| formula | case | theory | remark | transition level above valence band of 4H-SiC (-1/-2) [eV] | transition level above valence band of 4H-SiC (-2/-3) [eV] | transition level above valence band of 4H-SiC (-3/-4) [eV] |
|---|---|---|---|---|---|---|
| Si vacancy near the interface of SiO2 on 4H-SiC(11-20) | 6.8 Å into the 4H-SiC from interface 2, at a site bonded to 4 C | TASK | one site in one model; the same calculation in HSE06 missed its lab check | 2.00 | 2.41 | 2.91 |